Q: What does DFT (PBEsol) give for Ba2MoWO8 in I-4 (1 + 1 superlattice)?
A: The volume is 16.5 Å³/atom.

Q: What does AK13 give for tetragonal AuRbC2 in P42/mmc?
A: The electron effective mass is 0.46 m_e.

Q: What does r2SCAN meta-GGA give for Cd4CoCu3 in P4/mmm (remark: doubtful)?
A: The elastic constant C44 is 67.18 GPa, the highest zone-centre vibration of the computed cell is 193.4 cm⁻¹, the orbital moment of the most magnetic element is 0.087 μB, the Poisson's ratio (Hill average) is 0.350, the longitudinal speed of sound in a polycrystal is 3.957 km/s and the transverse speed of sound in a polycrystal is 1.902 km/s.

Task: estimate the r2SCAN meta-GGA result for hexagonal AuSrSi in P-6m2.
Answer: formation energy -0.72 eV/atom

Q: What does SevenNet-l3i5 (machine-learned potential) give for orthorhombic Al3RhCoMo in Pmma (2 + 2 superlattice)?
A: The shear modulus (Hill average) is 57.74 GPa, the Young's modulus (Hill average) is 156.9 GPa, the Poisson's ratio (Hill average) is 0.358, the longitudinal speed of sound in a polycrystal is 6.131 km/s, the transverse speed of sound in a polycrystal is 2.880 km/s and the elastic Debye temperature is 405.7 K.

Task: estimate the DFT (PBEsol) result for orthorhombic Pt2NiCo in Pmmm (4 + 4 superlattice).
Answer: formation energy -0.09 eV/atom

Task: estimate the r²SCAN+D3(BJ) result for a two-dimensional crystal of boron monoselenide (two layers, parallel, Se over B).
Answer: calculated smallest direct gap 3.285 eV

Task: estimate the DFT (PBEsol) result for orthorhombic Sn2Cd2Ir in Aea2 (1 + 1 superlattice).
Answer: calculated band gap 0.00 eV

Q: What does r2SCAN meta-GGA give for hexagonal potassium aluminate in P63/mmc?
A: The hole mass (harmonic mean over directions) is 2.164 m_e.

Task: estimate the PET-OMat-S (machine-learned potential) result for monoclinic PbInNi4La2 in P2/m (2 + 2 superlattice).
Answer: shear modulus (Hill average) 27.73 GPa, Young's modulus (Hill average) 73.86 GPa, Poisson's ratio (Hill average) 0.332, longitudinal speed of sound in a polycrystal 3.562 km/s, transverse speed of sound in a polycrystal 1.787 km/s and elastic Debye temperature 220.0 K

Q: What does DFT (PBEsol) give for orthorhombic PtCo6Mn in Pmm2 (remark: doubtful)?
A: The formation energy is 0.02 eV/atom.

Task: estimate the r2SCAN meta-GGA result for Mn4Co2SnSi in P-4m2 (2 + 2 superlattice) (remark: doubtful: it includes the strain energy of another functional's geometry).
Answer: formation energy -0.11 eV/atom

Q: What does r2SCAN meta-GGA give for orthorhombic BiAu4In2Sb in Amm2 (1 + 1 superlattice)?
A: The volume is 22.5 Å³/atom.

Task: estimate the DFT-LDA result for orthorhombic PdNiNb in Pmmm (1 + 1 superlattice).
Answer: density of states within about 0.4 eV of the Fermi level 0.685 states/eV per atom

Q: What does DFT (PBEsol) give for triclinic V2GaInO8 in P-1 (2 + 2 superlattice)?
A: The formation energy is -2.12 eV/atom.

Task: estimate the PET-MAD-S 1.6 (machine-learned potential) result for orthorhombic ZnMgSrBaN in Pmm2 (2 + 2 superlattice).
Answer: bulk modulus 40 GPa

Q: What does HSE06 hybrid DFT give for tetragonal ZnAuPd2 in P4/mmm?
A: The formation energy is -0.46 eV/atom.

Q: What does r²SCAN+D3(BJ)-ATM give for hexagonal tantalum ditelluride in P-6m2 (remark: doubtful: it includes the strain energy of another functional's geometry)?
A: The formation energy is -0.39 eV/atom.

Task: estimate the r2SCAN meta-GGA result for monoclinic TiHfCSi in Pm.
Answer: volume 14.1 Å³/atom

Q: What does PBEsol+DMFT give for tetragonal Al2IrCoBe8 in P-4m2 (1 + 1 superlattice)?
A: The largest lasting moment of a d shell in the paramagnet is 0.033 μB and the largest instantaneous moment of a d shell is 1.295 μB.

Q: What does r2SCAN meta-GGA give for trigonal ordered Mg0.5Zn0.5S in P3m1 (1 + 1 superlattice)?
A: The bulk modulus is 68 GPa.

Q: What does WC give for tetragonal CuAuPtFe in I-4m2?
A: The magnetic moment is 0.90 μB/atom.

Q: What does r²SCAN+D3(BJ)-ATM+SOC give for cubic CdMo3 in Pm-3n?
A: The formation energy is 0.35 eV/atom.

Task: estimate the DFT (PBEsol) result for monoclinic InZrHfN in P2/m (1 + 1 superlattice).
Answer: formation energy -1.18 eV/atom

Task: estimate the WC result for tetragonal CuZrSiP in P4/nmm.
Answer: density of states within about 0.4 eV of the Fermi level 0.196 states/eV per atom

Q: What does AM05 give for Zr2CuAsP in P3m1 (2 + 2 superlattice)?
A: The calculated band gap is 0.00 eV.

Q: What does HSE06 hybrid DFT give for monoclinic CuLaBaS3 in P21/m?
A: The lattice constant a is 8.800 Å, the lattice constant b is 4.122 Å, the lattice constant c is 8.900 Å, the density is 4.591 g/cm³, the mean distance to the nearest neighbour is 2.666 Å and the β of the conventional cell is 102.3 °.

Q: What does DFT (PBEsol) give for AlAg in P-3m1 (2 + 2 superlattice)?
A: The elastic Debye temperature is 260.1 K.

Task: estimate the r²SCAN+D4 result for a two-dimensional crystal of Sb2SSe2 (two layers, turned 180°, Se over S).
Answer: electron affinity 4.82 eV

Q: What does MACE-MPA-0 (machine-learned potential) give for tetragonal GaAlCo4Fe2 in P4/mmm (1 + 1 superlattice)?
A: The volume is 11.8 Å³/atom.

Q: What does rMS-RPBEl give for PdPbS in Pca21 (remark: doubtful: it includes the strain energy of another functional's geometry)?
A: The formation energy is -0.25 eV/atom.

Task: estimate the HSE12 result for monoclinic Ta2Te2Se3S3 in C2 (2 + 2 superlattice).
Answer: density of states within about 0.4 eV of the Fermi level 0.225 states/eV per atom